Simulation summary

According to rev-vdW-DF2 with spin-orbit coupling, single-layer MoS2 encapsulated by one WS2 layer on each side in an AbA BaB AbA sequence (site order bottom to top, uppercase = anion, coherently strained layers) (remark: not checked against measurements) has a contribution of layer 2 from the bottom to the conduction band minimum of 56 % and a contribution of layer 3 from the bottom to the conduction band minimum of 22 %.